Computed values

Compound & Space group & Case & Functional & Remark & ΔE$_f$ [eV/atom] \\
\hline
CoMoP & Pnma & - & DFT-PBEsol & - & -0.73 \\
BiYO$_2$I$_2$ & P4mm & two-dimensional (2D) nanosheet, layer number N = 1 & rVV10 & - & -2.07 \\
Ba6SbAsCl2Br4 & I4/mmm & - & DFT-HSE06 & - & -2.12 \\
Li3PTe2Se2 & Pc & - & BLYP & - & -0.72 \\
SnGe$_2$Si$_5$ & P$\bar{4}$2m & - & r²SCAN-L & - & 0.08 \\
Sb$_2$Si$_3$S$_9$ & P6$_3$/m & - & PET-MAD-S 1.6 (machine-learned potential) & - & -0.51 \\
Al$_3$InAs$_3$Sb & R3m & - & DFT-HSE06 & - & -0.45 \\
WV3Se8 & Cm & sheet, 1 layer & r²SCAN+D3(BJ) & - & -0.67 \\
Al$_2$Ga$_2$NP$_3$ & P3m1 & - & PBEsol+D3 & doubtful: it includes the strain energy of another functional's geometry & -0.42 \\
Au2Cu2Sn3Bi & P3m1 & - & DFT-r2SCAN & - & -0.03 \\
GaIn$_4$As$_4$Sb & Imm2 & - & r²SCAN+D3(BJ) & - & -0.31 \\
CuGe3As4 & Pmn21 & - & DFT-HSE06 & doubtful: it includes the strain energy of another functional's geometry & 0.00 \\